Simulation summary

formula  system  functional  remark  result
amorphous In-Zn oxide (In:Zn = 5:1)  O vacancy (charge +1; the missing O was bonded to 3 In; nearest metals In at 2.0 Å, In at 2.0 Å, In at 2.3 Å, Zn at 3.4 Å and Zn at 3.5 Å)  LAK on r²SCAN geometries  not checked against measurements; a learned potential made the glass; it may ionize in a larger cell; this form is never the stable one in HSE06  root-mean-square width of the entire electron spin resonance spectrum arising from indium, gallium and hydrogen hyperfine interactions 303.1 mT; standard deviation of the full EPR spectrum due to In, Ga and H hyperfine splittings excluding the largest-contributing nucleus 44.8 mT; effective fraction of the ~170-atom cell over which the spin is delocalised (participation ratio) 0.060
amorphous Ga-Zn oxide (Ga:Zn = 1:2)  O vacancy holding one H (charge 0; as H on metal; the missing O was bonded to 1 Ga and 3 Zn; nearest metals Zn at 1.7 Å, Zn at 1.9 Å, Zn at 2.3 Å, Ga at 2.7 Å and Zn at 3.3 Å)  LAK on r²SCAN geometries  not checked against measurements; a learned potential made the glass; this form is never the stable one in HSE06  root-mean-square width of the entire electron spin resonance spectrum arising from indium, gallium and hydrogen hyperfine interactions 94.2 mT; standard deviation of the full EPR spectrum due to In, Ga and H hyperfine splittings excluding the largest-contributing nucleus 0.7 mT; effective fraction of the ~160-atom cell over which the spin is delocalised (participation ratio) 0.047
amorphous Ga-Zn oxide (Ga:Zn = 5:1)  O vacancy holding one H (charge 0; as H on metal; the missing O was bonded to 2 Ga and 1 Zn; nearest metals Ga at 1.7 Å, Ga at 1.8 Å, Zn at 2.4 Å, Ga at 2.9 Å and Ga at 3.1 Å)  r2SCAN meta-GGA  not checked against measurements; a learned potential made the glass; this form is never the stable one in HSE06  root-mean-square width of the entire electron spin resonance spectrum arising from indium, gallium and hydrogen hyperfine interactions 49.9 mT; standard deviation of the full EPR spectrum due to In, Ga and H hyperfine splittings excluding the largest-contributing nucleus 21.1 mT; effective fraction of the ~170-atom cell over which the spin is delocalised (participation ratio) 0.044
amorphous In-Ga oxide (In:Ga = 1:1)  O vacancy holding two H (charge +1; as H2; the missing O was bonded to 3 Ga; nearest metals Ga at 1.8 Å, Ga at 2.2 Å, Ga at 2.3 Å, Ga at 3.3 Å and In at 3.4 Å)  r2SCAN meta-GGA  not checked against measurements; a learned potential made the glass; it may ionize in a larger cell; this form is never the stable one in HSE06  root-mean-square width of the entire electron spin resonance spectrum arising from indium, gallium and hydrogen hyperfine interactions 142.6 mT; standard deviation of the full EPR spectrum due to In, Ga and H hyperfine splittings excluding the largest-contributing nucleus 59.2 mT; effective fraction of the ~180-atom cell over which the spin is delocalised (participation ratio) 0.059
amorphous InGaZnO4 (cooled at 270 K/ps)  O vacancy (charge +1; the missing O was bonded to 3 In and 1 Ga; nearest metals In at 1.5 Å, In at 2.1 Å, In at 2.4 Å, Ga at 2.8 Å and In at 3.6 Å)  HSE06 on r²SCAN geometries  not checked against measurements; a learned potential made the glass; this form is never the stable one in HSE06  root-mean-square width of the entire electron spin resonance spectrum arising from indium, gallium and hydrogen hyperfine interactions 247.7 mT; standard deviation of the full EPR spectrum due to In, Ga and H hyperfine splittings excluding the largest-contributing nucleus 122.2 mT; effective fraction of the ~170-atom cell over which the spin is delocalised (participation ratio) 0.042
amorphous-phase In2O3  O vacancy (charge +1; the missing O was bonded to 4 In; nearest metals In at 1.9 Å, In at 2.2 Å, In at 2.2 Å, In at 2.7 Å and In at 4.0 Å)  r2SCAN meta-GGA  not checked against measurements; a learned potential made the glass; it may ionize in a larger cell; this form is never the stable one in HSE06  root-mean-square width of the entire electron spin resonance spectrum arising from indium, gallium and hydrogen hyperfine interactions 357.0 mT; standard deviation of the full EPR spectrum due to In, Ga and H hyperfine splittings excluding the largest-contributing nucleus 30.0 mT; effective fraction of the ~180-atom cell over which the spin is delocalised (participation ratio) 0.048
amorphous mixed oxide of indium, gallium and zinc in the atomic proportions 1:3:2  O vacancy (charge +1; the missing O was bonded to 2 Ga and 1 Zn; nearest metals Ga at 1.6 Å, Ga at 1.9 Å, Zn at 2.1 Å, Zn at 3.8 Å and Ga at 3.8 Å)  r2SCAN meta-GGA  not checked against measurements; a learned potential made the glass; this form is never the stable one in HSE06  root-mean-square width of the entire electron spin resonance spectrum arising from indium, gallium and hydrogen hyperfine interactions 50.9 mT; standard deviation of the full EPR spectrum due to In, Ga and H hyperfine splittings excluding the largest-contributing nucleus 24.1 mT; effective fraction of the ~170-atom cell over which the spin is delocalised (participation ratio) 0.046
amorphous mixed oxide of indium, gallium and zinc in the atomic proportions 2:1:1  interstitial H (charge 0; as H on metal; nearest metals Ga at 1.9 Å, Zn at 2.6 Å, Ga at 2.7 Å, Ga at 2.8 Å and In at 2.9 Å)  r2SCAN meta-GGA  not checked against measurements; a learned potential made the glass; this form is never the stable one in HSE06  root-mean-square width of the entire electron spin resonance spectrum arising from indium, gallium and hydrogen hyperfine interactions 22.8 mT; standard deviation of the full EPR spectrum due to In, Ga and H hyperfine splittings excluding the largest-contributing nucleus 10.7 mT; effective fraction of the ~170-atom cell over which the spin is delocalised (participation ratio) 0.026